Within hybrid DFT (HSE06), Ba2AuZn3 (Fmmm) (remark: doubtful: it relaxed to a cell whose proportions differ from the given one's by over 8%) is found to have a DOS near E_F (about ±0.4 eV) of 0.600 states/eV per atom.
Within rVV10, a Nb substitutional on Hf (NbHf) in CdI2-type hafnium ditelluride (1 out of 9) is found to have a DOS near E_F (about ±0.4 eV) of 0.367 states/eV per atom.
A Sb substitutional on Te (SbTe) (site 2 of 2) in ordered HgS₀.₂₅Te₀.₇₅ (P4̄m2) (doped with 8.33% antimony) was studied in SOGGA, where its computed energy separation between the highest filled and lowest empty states equals 0.000 eV.
Li substituting for Ge (6-fold site) in Sn2Ge3STe4 (Cm) (1 in 9) was studied in hybrid DFT (HSE06), where its substitutional energy equals -1.60 eV.